| crystal | space group | theory | average volume per atom [Å³/atom] |
|---|---|---|---|
| Co2Pt2Cu3 | I4mm | PET-OMat-S (machine-learned potential) | 12.8 |